compound  case  theory  remark  thermochemical threshold energy at 0 K [eV]
dissociative electron attachment to gas-phase FeI(CO)₃ yielding I⁻ and Fe(CO)₃  -  PBE0-D3(BJ)//ωB97X-D3(BJ)  not checked against measurements; a ground state's spin is unsure  -0.47
dissociative electron ionisation of isolated CrO₂Cl(NH₂) (products: CrO₂Cl, NH₂⁺, 2 e⁻)  -  B2GP-PLYP-D3(BJ)//ωB97X-D3(BJ)  not checked against measurements; the double hybrid and the other functionals disagree; spin-contaminated  17.18
gas-phase dissociative ionization e⁻ + ZrCp(NH2)2 → Zr(NH2)2⁺ + Cp + 2 e⁻  -  ωB97M-V//ωB97X-D3(BJ)  not checked against measurements  10.58
the gas-phase ion-pair formation e⁻ + BBr3(thf) → BBr2(thf)⁺ + Br⁻ + e⁻  thf: tetrahydrofuran  ωB97M-V//ωB97X-D3(BJ)  not checked against measurements  5.81
the gas-phase dissociative ionization e⁻ + Hf(NMe2)(OH)3 → Hf(NMe2)(OH)2 + OH⁺ + 2 e⁻  -  B2GP-PLYP-D3(BJ)//ωB97X-D3(BJ)  not checked against measurements  18.58
the gas-phase dissociative electron attachment e⁻ + BMe2(OAc) → BMe(OAc) + CH3⁻  -  r²SCAN-D4//ωB97X-D3(BJ)  not checked against measurements  3.35
the gas-phase dissociative ionization e⁻ + Al(NH2)2 → Al(NH2)⁺ + NH2 + 2 e⁻  -  r²SCAN-D4//ωB97X-D3(BJ)  not checked against measurements  10.98
gas-phase dissociative ionization e⁻ + Hhfac → CF3C(OH)CHCO + CF3⁺ + 2 e⁻  parent molecule: hexafluoroacetylacetone (enol)  PBE0-D3(BJ)//ωB97X-D3(BJ)  -  12.71